With r2SCAN, we obtain for a film, in (100) orientation, of HfTi2O (roughly 9 angstroms thick, using the ordered phase's crystallographic axes, outermost titanium atoms replaced by germanium) a DOS within ~0.2 eV of EF of 0.614 states/eV per atom.

Calculations on the (10-10) surface of SrMgAl4 (P6/mmm) (8.0 Å film) with HSE06 (remark: doubtful) yield a DOS within ~0.2 eV of EF of 0.415 states/eV per atom.

With HSE06, we obtain for Ca3Ni2Ga3 (C2/m) a DOS within ~0.2 eV of EF of 0.402 states/eV per atom.

Calculations on Pt3Cu (R-3m) with HSE06 yield a DOS within ~0.2 eV of EF of 0.787 states/eV per atom and a mean carrier speed at the Fermi energy of 5.638 10⁵ m/s.

With PBEsol, we obtain for Hf2Ti4In2C (I4/mmm) a DOS within ~0.2 eV of EF of 1.097 states/eV per atom.

Calculations on a (10-10)-oriented surface of CaTaN2 (R-3m) (9.1 Å thin film) with r²SCAN+SOC yield a DOS within ~0.2 eV of EF of 0.396 states/eV per atom.

Calculations on a (0001)-oriented surface of MgPd4Sn2 (R-3m) (7.2 Å thin film) with PBEsol yield a DOS within ~0.2 eV of EF of 0.451 states/eV per atom.

Calculations on a (11-20)-oriented surface of HfTaCN (P3m1) (7.7 Å thin film) with HSE06 yield a DOS within ~0.2 eV of EF of 0.338 states/eV per atom.

With PBEsol, we obtain for the (11-20) surface of La2AgIn3 (P3m1) (4.9 Å film) a DOS within ~0.2 eV of EF of 1.090 states/eV per atom.

With r2SCAN, we obtain for a (001)-oriented surface of scandium monogermanide (Pnma) (8.1 Å thin film) a DOS within ~0.2 eV of EF of 0.827 states/eV per atom.

Calculations on the (101) surface of CeNiSb2 (P4/nmm) (11.8 Å film) with mTASK yield a DOS within ~0.2 eV of EF of 1.168 states/eV per atom.

Calculations on a (110)-oriented surface of V2CrMn (Fm-3m) (4.0 Å thin film) with PBEsol yield a DOS within ~0.2 eV of EF of 1.417 states/eV per atom.

With r²SCAN+SOC, we obtain for Ti3Rh2Pt2 (C2/m) a DOS within ~0.2 eV of EF of 0.698 states/eV per atom.

Calculations on the (110) surface of Y8IrZn2 (C2/m) (4.8 Å film) with PBEsol yield a DOS within ~0.2 eV of EF of 1.238 states/eV per atom.

Calculations on a (110)-oriented surface of SrCaPtAu (F-43m) (7.6 Å thin film) with LDA (remark: doubtful) yield a DOS within ~0.2 eV of EF of 0.385 states/eV per atom.

Calculations on a film, in (010) orientation, of YPd6Zn5 (t_film ≈ 12 Å, surface ∥ parent {110}_tet) with r2SCAN yield a DOS within ~0.2 eV of EF of 0.396 states/eV per atom.

With PBEsol, we obtain for W6Ag (R-3) a DOS within ~0.2 eV of EF of 0.582 states/eV per atom, a modulus of rigidity (Hill average) of 112.5 GPa, an E_Hill of 298.9 GPa, a single-crystal elastic constant C11 of 455.6 GPa, a single-crystal elastic constant C12 of 214.2 GPa and a single-crystal elastic constant C13 of 192.9 GPa.

With LDA, we obtain for Hf2SeTe3 (Pm) a DOS within ~0.2 eV of EF of 0.202 states/eV per atom.

With WC, we obtain for a film, in (11-20) orientation, of MgZnIn (thickness ~9 Å, Tl replacing the outermost In atoms) a DOS within ~0.2 eV of EF of 0.376 states/eV per atom.

With r2SCAN, we obtain for Sc4ZrAg (P4/mmm) a DOS within ~0.2 eV of EF of 1.406 states/eV per atom.

With r²SCAN+rVV10+SOC, we obtain for a (001)-oriented surface of Ru5AuGa6 (Immm) (6.4 Å thin film) (remark: doubtful) a DOS within ~0.2 eV of EF of 0.834 states/eV per atom.

Calculations on the (11-20) surface of V4InC2As (P-6m2) (7.6 Å film) with r2SCAN yield a DOS within ~0.2 eV of EF of 0.787 states/eV per atom.

With HSE06, we obtain for a (001)-oriented surface of Ni2SnAs (Pmmn) (13.0 Å thin film) a DOS within ~0.2 eV of EF of 0.367 states/eV per atom.

Calculations on a (010)-oriented surface of Co2PtNi3 (Amm2) (6.4 Å thin film) with r2SCAN (remark: doubtful) yield a DOS within ~0.2 eV of EF of 0.846 states/eV per atom.